Calculated properties

Within PBEsol, rhombohedral Ta2Nb2SiC2 [R3m, rhombohedral] (+2.4% (0001) biaxial strain, out-of-plane dimension fixed) is found to have a density of states N(E) averaged over approximately E_F ± 0.2 eV of 0.607 states/eV per atom and an average in-plane stress (σ_xx + σ_yy)/2 (tensile > 0) of 10.71 GPa. Within PBEsol, Sc4SSe5 [C2/m] (+1.6% uniaxial strain along [100]) is found to have a density of states N(E) averaged over approximately E_F ± 0.2 eV of 0.160 states/eV per atom, a strain energy E_s of 1.664 meV atom⁻¹ and a longitudinal stress in uniaxial tension (+) or compression (−) of 1.564 GPa. tetragonal ScPdLiAl [I-4m2, tetragonal] was studied in BEEF-vdW, where its density of states N(E) averaged over approximately E_F ± 0.2 eV equals 0.817 states/eV per atom, its Fermi velocity averaged over the Fermi surface equals 3.028 10⁵ m/s, its Voigt–Reuss–Hill shear modulus equals 43.55 GPa, its Young's modulus E in the Hill approximation equals 112.2 GPa, its elastic tensor component C11 equals 124.1 GPa and its elastic tensor component C12 equals 70.08 GPa. cubic MgTiFe4 [F-43m, cubic] (uniaxial [111] strain of -0.5%) was studied in LDA, where its density of states N(E) averaged over approximately E_F ± 0.2 eV equals 0.779 states/eV per atom, its spin polarisation of the electronic states near the Fermi level equals 2.26 %, its highest spin magnetic moment among all atomic sites equals 1.341 μ_B, its spin-orbit-induced magnetic anisotropy energy (positive for an easy axis) equals 0.001 meV atom⁻¹, its MAE density (easy axis if positive) equals 0.007 MJ/m³ and its μ_orb of the most magnetic element equals 0.037 μ_B. Within GAM, tetragonal SrAg4Sb4 [I4/m, tetragonal] is found to have a density of states N(E) averaged over approximately E_F ± 0.2 eV of 0.328 states/eV per atom. Within BEEF-vdW, orthorhombic ZrV2S [Cmcm, orthorhombic] is found to have a density of states N(E) averaged over approximately E_F ± 0.2 eV of 0.613 states/eV per atom. Within LDA (VWN), trigonal PdAu2In2 [P-3m1, trigonal] is found to have a density of states N(E) averaged over approximately E_F ± 0.2 eV of 0.376 states/eV per atom. orthorhombic TiV4Mo [Cmmm, orthorhombic] was studied in HSE06, where its density of states N(E) averaged over approximately E_F ± 0.2 eV equals 0.784 states/eV per atom, its Voigt–Reuss–Hill shear modulus equals 60.02 GPa, its Young's modulus E in the Hill approximation equals 163.3 GPa, its Poisson's ratio (Hill) equals 0.360, its polycrystalline longitudinal elastic wave velocity v_l equals 6.331 km/s and its isotropic aggregate V_S equals 2.957 km/s. Within vdW-DF3-opt1, rhombohedral Ge6Si3C [R3m, rhombohedral] is found to have a density of states N(E) averaged over approximately E_F ± 0.2 eV of 0.058 states/eV per atom. Within r2SCAN+rVV10, Sn2PtTe6 [P-3m1] is found to have a density of states N(E) averaged over approximately E_F ± 0.2 eV of 0.332 states/eV per atom. Within AM05, NbVN [P4/nmm] is found to have a density of states N(E) averaged over approximately E_F ± 0.2 eV of 0.442 states/eV per atom. Within r2SCAN, Zr2GaSe4 [P2/m] is found to have a density of states N(E) averaged over approximately E_F ± 0.2 eV of 0.370 states/eV per atom. tetragonal Ti4NiAg [P4/mmm, tetragonal] (-2% equibiaxial strain in (110)) was studied in r2SCAN, where its density of states N(E) averaged over approximately E_F ± 0.2 eV equals 0.614 states/eV per atom, its strain energy E_s equals 6.617 meV atom⁻¹ and its average in-plane stress (σ_xx + σ_yy)/2 (tensile > 0) equals -3.683 GPa. Within r2SCAN, orthorhombic TiVB2 [Pmc2_1, orthorhombic] is found to have a density of states N(E) averaged over approximately E_F ± 0.2 eV of 0.409 states/eV per atom. HfPdCu [I4mm] (-0.5% biaxial strain in the (110) plane) was studied in r2SCAN+D3(BJ)-ATM, where its density of states N(E) averaged over approximately E_F ± 0.2 eV equals 0.357 states/eV per atom, its Fermi velocity averaged over the Fermi surface equals 5.366 10⁵ m/s, its strain energy E_s equals 0.944 meV atom⁻¹ and its average in-plane stress (σ_xx + σ_yy)/2 (tensile > 0) equals -1.915 GPa. Within r2SCAN, FeZnPb2O6 [R3] is found to have a density of states N(E) averaged over approximately E_F ± 0.2 eV of 0.181 states/eV per atom, a spin polarisation of the electronic states near the Fermi level of -82.47 % and a highest spin magnetic moment among all atomic sites of 3.977 μ_B. Within PBEsol, orthorhombic CoReSe4 [Cmmm, orthorhombic] is found to have a density of states N(E) averaged over approximately E_F ± 0.2 eV of 0.883 states/eV per atom. Within r2SCAN, tetragonal Ca2Pd3AgGa4 [P-4m2, tetragonal] (-1% equibiaxial strain in (001)) is found to have a density of states N(E) averaged over approximately E_F ± 0.2 eV of 0.474 states/eV per atom and an average in-plane stress (σ_xx + σ_yy)/2 (tensile > 0) of -0.595 GPa. tetragonal Ag2Cu5 [I4/mmm, tetragonal] (initial structure: I4/mmm) was studied in HSE06, where its density of states N(E) averaged over approximately E_F ± 0.2 eV equals 0.234 states/eV per atom. Ti2SiPTe2 [P-4m2] was studied in r2SCAN+D3(BJ), where its density of states N(E) averaged over approximately E_F ± 0.2 eV equals 0.306 states/eV per atom, its Voigt–Reuss–Hill shear modulus equals 40.18 GPa, its Young's modulus E in the Hill approximation equals 97.64 GPa, its elastic tensor component C11 equals 188.9 GPa, its elastic tensor component C12 equals 41.49 GPa and its elastic tensor component C13 equals 21.83 GPa. orthorhombic Yb2AgAuIn4 [Amm2, orthorhombic] was studied in r2SCAN (remark: doubtful: the average over energy may be far from the value at the Fermi level itself, and can even change the other way), where its density of states N(E) averaged over approximately E_F ± 0.2 eV equals 2.092 states/eV per atom. Co3Zn4 [R-3m] was studied in r2SCAN (remark: doubtful: the cells may differ in a second way, such as a distortion that only some of them made, so their differences needn't come from the stated change), where its density of states N(E) averaged over approximately E_F ± 0.2 eV equals 0.546 states/eV per atom, its Voigt–Reuss–Hill shear modulus equals 50.20 GPa, its Young's modulus E in the Hill approximation equals 133.1 GPa, its elastic tensor component C11 equals 251.4 GPa, its elastic tensor component C12 equals 91.89 GPa and its elastic tensor component C13 equals 54.98 GPa. Ni4SiGe3 [Pm] (+3% biaxial strain in the (010) plane) was studied in PBEsol, where its density of states N(E) averaged over approximately E_F ± 0.2 eV equals 0.305 states/eV per atom and its average in-plane stress (σ_xx + σ_yy)/2 (tensile > 0) equals 2.848 GPa. Within LDA, MgLaPt2Al2 [P-3m1] is found to have a density of states N(E) averaged over approximately E_F ± 0.2 eV of 0.588 states/eV per atom.